Computed values

Within PET-OMat-S (machine-learned potential), the ε-iron monosilicide (001) surface (P2_13) (20.0 Å thick film) is found to have a specific surface energy of 2.2 J m-2.

Within r2SCAN, the hexagonal close-packed metallic lead (0001) surface (17.5 Å thick film) (remark: doubtful: it includes the strain energy of another functional's geometry) is found to have a specific surface energy of 0.2 J m-2. In the lab, Pb (fcc, Fm-3m) shows a mean surface energy of 0.56 J/m².

Within LDA, the SnGe (11-20) surface (P6_3/mmc) (8.2 Å thick film) (remark: doubtful: it includes the strain energy of another functional's geometry) is found to have a specific surface energy of 0.7 J m-2.

Within PBE+D3(BJ), the In3PAsSb (100) surface (Imm2) (8.9 Å thick film) (remark: doubtful: it includes the strain energy of another functional's geometry) is found to have a specific surface energy of 0.6 J m-2.

Within LDA, the W2Ti (110) surface (C2/m) (7.8 Å thick film) (remark: doubtful: it includes the strain energy of another functional's geometry) is found to have a specific surface energy of 3.3 J m-2.

the delta-hafnium mononitride (001) surface (11.2 Å thick film) was studied in PBEsol, where its specific surface energy equals 1.7 J m-2.

the costibite cobalt antimony sulfide (100) surface (Pmn2_1) (9.0 Å thick film) was studied in r2SCAN (remark: doubtful: it includes the strain energy of another functional's geometry), where its specific surface energy equals 1.3 J m-2.

the InGa3N4 (010) surface (Cm) (8.3 Å thick film) was studied in MACE-MPA-0 (machine-learned potential), where its specific surface energy equals 1.4 J m-2.

the Mo2WSi6 (001) surface (C222) (19.7 Å thick film) was studied in RPBE (remark: doubtful: it includes the strain energy of another functional's geometry), where its specific surface energy equals 1.8 J m-2.

Within r2SCAN, the (10-10) surface of HfTiN2 (P-3m1) (5.3 Å film) (remark: doubtful: it includes the strain energy of another functional's geometry) is found to have a specific surface energy of 1.8 J m-2.

the orthorhombic calcium tin oxide (001) surface (8.4 Å thick film) was studied in rigid-ion Morse (force field), where its specific surface energy equals 1.8 J m-2.

Within PBEsol, the (100) surface of Y2Si3N4O3 (P-421m) (7.6 Å film) is found to have a specific surface energy of 2.6 J m-2.

the cubic niobium(IV) carbide (001) surface (8.9 Å thick film) was studied in PET-OMAD-S (machine-learned potential), where its specific surface energy equals 1.4 J m-2. Experiment gives NbC (Fm-3m) a mean surface energy of 2.35 J/m².

the CoTh2N3 (100) surface (Immm) (3.5 Å thick film) was studied in PET-OMat-S (machine-learned potential), where its specific surface energy equals 1.2 J m-2.

the InNaSeTe (100) surface (C2/m) (8.0 Å thick film) was studied in PBEsol, where its specific surface energy equals 0.2 J m-2.

The (110) face of Ni (nickel) (7.3 Å thick film) was studied in PBE (remark: doubtful: it includes the strain energy of another functional's geometry), where its specific surface energy equals 2.3 J m-2. In experiments on Ni (Fm-3m), the mean surface energy is 1.86 J/m².

the MgCaLi4Si2 (11-20) surface (R3m) (9.0 Å thick film) was studied in PET-OMat-S (machine-learned potential), where its specific surface energy equals 0.7 J m-2.

Within PBE+D3, the (10-10) face of InN (indium(III) nitride) (9.2 Å thick film) is found to have a specific surface energy of 1.4 J m-2.

the IrRu (10-11) surface (P-3m1) (9.1 Å thick film) was studied in PET-MAD-S 1.6 (machine-learned potential), where its specific surface energy equals 3.4 J m-2.

the NbVO4 (100) surface (P-42_1m) (9.4 Å thick film) was studied in SevenNet-l3i5 (machine-learned potential), where its specific surface energy equals 0.9 J m-2.

Within PET-OMAD-S (machine-learned potential), the Nb2CN (001) surface (Pmmn) (12.5 Å thick film) is found to have a specific surface energy of 2.0 J m-2.

Within r2SCAN, the TlMg2Ba (110) surface (Fm-3m) (10.8 Å thick film) (remark: doubtful: it includes the strain energy of another functional's geometry) is found to have a specific surface energy of 0.2 J m-2.

the Si5C2Ge3 (010) surface (Cm) (7.1 Å thick film) was studied in LDA (remark: doubtful: it includes the strain energy of another functional's geometry), where its specific surface energy equals 1.1 J m-2.

Within LDA, the Al3Ag (110) surface (P2/c) (14.3 Å thick film) (remark: doubtful: it includes the strain energy of another functional's geometry) is found to have a specific surface energy of 1.1 J m-2.

the Mo2Nb (100) surface (Fmmm) (6.4 Å thick film) was studied in r2SCAN (remark: doubtful: it includes the strain energy of another functional's geometry), where its specific surface energy equals 3.4 J m-2.

the ZnMnO2 (11-20) surface (P-6m2) (3.6 Å thick film) was studied in MACE-MPA-0 (machine-learned potential) (remark: not the ground state), where its specific surface energy equals 0.8 J m-2.

Within PW91, the (001) face of KI (potassium iodide) (Fm-3m) (7.2 Å thick film) (remark: doubtful: it includes the strain energy of another functional's geometry) is found to have a specific surface energy of 0.1 J m-2. In the lab, it shows a surface energy of 0.139 J/m² ((001) face, extrapolated to 0 K, cleavage or contact angle).

Within PBE, the SnCu3 (100) surface (Pmmn) (4.3 Å thick film) is found to have a specific surface energy of 0.8 J m-2.

Within PBEsol, the (100) surface of Ag2GeO3 (Pmmn) (9.1 Å film) is found to have a specific surface energy of 0.6 J m-2.

Within PBE, the (110) face of NbP (niobium phosphide) (I4_1md) (4.7 Å thick film) is found to have a specific surface energy of 2.0 J m-2.

the CuLaO3 (11-20) surface (R-3c) (11.0 Å thick film) was studied in MACE-MPA-0 (machine-learned potential), where its specific surface energy equals 0.8 J m-2.

The (11-20) surface of GaAlAsSb (R3m) (12.6 Å film) was studied in PBEsol, where its specific surface energy equals 0.6 J m-2.